Calculated properties

With r²SCAN, we obtain for GaAl$_{3}$N$_{4}$ (space group Pmn2$_{1}$) a volumetric mass density of 4.03 g/cc, an energy above the convex hull of competing phases of 2 meV atom⁻¹ and an E$_{coh}$ of 5.48 eV/atom.

With r²SCAN, we obtain for LiPF$_{6}$ (space group R$\bar{3}$) a volumetric mass density of 2.95 g/cc, an energy above the convex hull of competing phases of -73 meV atom⁻¹ and an E$_{coh}$ of 4.24 eV/atom. In experiments on LiPF6 (R-3), the density is 2.84 g/cm³.

With r²SCAN, we obtain for Li2Ni5H7 (space group C2/m) a volumetric mass density of 5.89 g/cc, an E$_{coh}$ of 3.21 eV/atom and a N(E$_{F}$) of 0.25 per eV per atom.

With r²SCAN, we obtain for ScIrSn (space group P-62m) a volumetric mass density of 10.45 g/cc, an E$_{coh}$ of 5.66 eV/atom and a N(E$_{F}$) of 0.47 per eV per atom.